Simulation summary

Compound  Symmetry  Functional  Result
NiAu2(CN)8·8H2O  P-1  r2SCAN+rVV10  stiffness matrix element C44 12.9 GPa; stiffness matrix element C55 10.9 GPa; stiffness matrix element C66 6.4 GPa; stiffness matrix element C14 1.6 GPa; stiffness matrix element C15 4.0 GPa; stiffness matrix element C16 -0.1 GPa
Hf2Ti3Ni2  C2/m  DFT-r2SCAN  stiffness matrix element C46 -11.9 GPa